Compound & Symmetry & Functional & Remark & Energy relative to the P21 phase [meV atom⁻¹] \\
\hline
MnIrO4 & P2/m, #10 & MACE-MPA-0 (machine-learned potential) & doubtful: it includes the strain energy of another functional's geometry & -1.11 \\
AsS2 & P-3m1, #164 & PET-MAD-S 1.6 (machine-learned potential) & doubtful: it includes the strain energy of another functional's geometry & 122.4 \\